Compound; Case; Theory; Remark; Result
vacuum-separated Hf0.5Zr0.5O2 (111) slab containing 5 cation planes and constructed from the non-centrosymmetric orthorhombic structure (space group Pca2_1); spontaneous polarization along c, Hf/Zr/Hf/Zr plane sequence, top and bottom surfaces each with 1 H2O added per 45 Å²; r²SCAN+rVV10; "not checked against measurements; sensitive to the arrangement of H"; "ΔE_vac (P+ surface minus P− surface) -1.74 eV; shift in bulk-based ionization potential from the bare-slab value (averaged over both surfaces) -0.03 eV"
vacuum-separated ZrO2 (111) slab containing 5 cation planes and constructed from the non-centrosymmetric orthorhombic structure (space group Pca2_1); polar along c, each face carrying 1 × 2 F in place of 1 O per 46 Å²; r²SCAN on r²SCAN+rVV10 geometries; "not checked against measurements; it may have no barrier to the lower form; only metastable"; ΔE_vac (P+ surface minus P− surface) -1.26 eV
vacuum-separated HfO2 (001) slab containing 6 cation planes and constructed from the non-centrosymmetric orthorhombic structure (space group Pca2_1); polar axis ∥ c, 2 (O → NH)/26 Å² on each face, +/− faces defined by as-cut P; r²SCAN on r²SCAN+rVV10 geometries; "not checked against measurements; the film left that phase as it relaxed, and what it became depends on the search; sensitive to the arrangement of H"; ΔE_vac (P+ surface minus P− surface) 0.00 eV